Calculated properties

| Compound | Case | Functional | Remark | Core-level Rh 3d5/2 binding energy (from the Fermi level, calibrated to one measured line) [eV] | Core-level Rh 3d5/2 binding-energy shift (relative to the substrate's own line) [eV] |
|---|---|---|---|---|---|
| pristine rhodium (111) substrate | surface Rh atom (bonded to 9 Rh, and to F of the adsorbate; level with the adsorbate-free surface's top heavy atom; one of 3 alike) beside adsorbed atomic F, coverage 1.01 per nm² | PBEsol ΔSCF on r²SCAN+rVV10 geometries | its lab check passed, but had no case like this | 306.84 | -0.38 |